{"compound": "Ge2SeS2", "space_group": "Cc", "method": "DFT (PBEsol)", "minimum optical phonon frequency ω_min at the Γ point (imaginary modes negative) [cm^-1]": 36.49, "mean clamped-ion dielectric constant": 6.681, "long-wavelength refractive index n∞ averaged over polarisation directions": 2.585}
{"compound": "GaB4P4Sb", "space_group": "I-4", "method": "PET-OMAD-S (machine-learned potential)", "Hill-averaged shear modulus GH [GPa]": 95.55, "polycrystalline Young's modulus (Hill) [GPa]": 230.5, "single-crystal elastic constant C11 [GPa]": 243.3, "single-crystal elastic constant C12 [GPa]": 64.12, "single-crystal elastic constant C13 [GPa]": 83.32, "single-crystal elastic constant C33 [GPa]": 228.3}